With hybrid DFT (HSE06), we obtain for a Cd1 Mg2 Se5 Zn2(100) slab (Imm2) (6.2 Å film) a surface formation energy of 0.42 J m⁻².

With DFT (r2SCAN), we obtain for the (100) surface of SrNiGe2 (Cmmm) (8.3 Å film) (remark: doubtful: the cells may differ in a second way, such as a distortion that only some of them made, so their differences needn't come from the stated change) a surface formation energy of 0.87 J m⁻².

Calculations on a C3 Cr1 Ta1 Zr1(010) slab (Imm2) (8.9 Å film) with r2SCAN+rVV10 yield a surface formation energy of 1.87 J m⁻².

Calculations on a Cu2 Ti1(010) slab (Cmcm) (11.3 Å film) with SCAN+rVV10 (remark: doubtful: it includes the strain energy of another functional's geometry) yield a surface formation energy of 1.97 J m⁻².

Calculations on a Hf1 N4 Ti1 Zr2(11-20) slab (P3m1) (6.2 Å film) with PET-MAD-S 1.6 (machine-learned potential) yield a surface formation energy of 2.57 J m⁻².

With DFT (PBEsol), we obtain for a Ge4 Ta3 Zr2(010) slab (P21/c) (3.5 Å film) a surface formation energy of 2.31 J m⁻².

With HISS, we obtain for a Pd1 Zn8(110) slab (I4/mmm) (11.5 Å film) (remark: doubtful: it includes the strain energy of another functional's geometry) a surface formation energy of 1.16 J m⁻².

Calculations on an Ir2 Ni1 Ru3(11-20) slab (P3m1) (5.4 Å film) with hybrid DFT (HSE06) (remark: doubtful: it includes the strain energy of another functional's geometry) yield a surface formation energy of 3.41 J m⁻².

Calculations on the (101) surface of Ir2Ni (I4/mmm) (10.4 Å film) with DFT (r2SCAN) yield a surface formation energy of 2.79 J m⁻².

Calculations on an Al1 B6 Hf2(10-10) slab (P6/mmm) (13.9 Å film) with r2SCAN+SOC (remark: doubtful: it includes the strain energy of another functional's geometry) yield a surface formation energy of 3.37 J m⁻².

Calculations on the (110) surface of LuAlSi (Cmcm) (14.7 Å film) with HISS+SOC (remark: doubtful: it includes the strain energy of another functional's geometry) yield a surface formation energy of 1.63 J m⁻².

Calculations on the (010) surface of In2Al3P4Sb (Cm) (8.2 Å film) with hybrid DFT (HSE06) yield a surface formation energy of 0.71 J m⁻².